a t-HfO$_{2}$ (001) slab in vacuum (P42/nmc, 6 cation layers) (indexed on a 3.6 × 3.6 × 5.2 Å cell, with 2 H2O taken up on each face per 25 Å² cell) was studied in one-shot HSE06 on r²SCAN+rVV10 orbitals and geometries (remark: not checked against measurements; the film left that phase as it relaxed, and what it became depends on the search; sensitive to the arrangement of H; the k-mesh can miss a band edge), where its ionization potential (IP) at the face with the higher vacuum level equals 7.07 eV, its ionization energy of the surface with the lower vacuum level equals 6.25 eV, its electron affinity E$_{ea}$ of the termination with the higher vacuum energy equals 1.46 eV, its χ (surface with lower E$_{vac}$) equals 0.64 eV and its theoretical E$_{gap}$ (counting any surface states) equals 5.62 eV.
Al$_{0.67}$Sc$_{0.33}$N with 8.33% cation-site Y doping in the layered-hexagonal (h-BN-type) phase, layers held planar (clamped to the wurtzite phase's (0001) plane at 0% biaxial strain, one quasi-random Al28Sc16Y4N48 cell) was studied in r²SCAN+rVV10 (remark: not checked against measurements), where its lattice parameter a equals 3.327 Å and its unit-cell parameter c equals 4.570 Å.
Within PBEsol, an ordered alloy with Sb on 1 of 8 As sites in AsGa in F-43m (neutral Ga8As7Sb cell of symmetry F-43m, in shear on (111) along [11-2], other stresses relaxed) is found to have a τ$_{true}$(γ = 1.4%) of 0.46 GPa, a τ$_{true}$(γ = 3.5%) of 1.10 GPa, a τ$_{true}$(γ = 7%) of 2.07 GPa, a τ$_{true}$(γ = 10.5%) of 2.90 GPa, a τ$_{true}$(γ = 14%) of 3.56 GPa and a τ$_{true}$(γ = 17.5%) of 4.06 GPa.
An In atom (bonded to 6 O; 3.90 Å from the defect) at interstitial H (charge +1; as a hydroxyl; nearest metals Ga at 2.4 Å, Ga at 2.5 Å, Ga at 2.5 Å, Ga at 2.7 Å and In at 3.2 Å) in In-Ga-Zn oxide (amorphous, 1:3:2 metal atomic ratio) was studied in r2SCAN (remark: not checked against measurements; a learned potential made the glass; without the cell's charged background, about 0.2 eV higher per unit of positive charge; with the core hole its sign may differ), where its initial-state In 1s core-level binding energy shift relative to the In average in the defect-free film equals 0.73 eV and its In 1s binding energy shift without final-state effects, relative to the same atom in the absence of the defect equals 0.10 eV.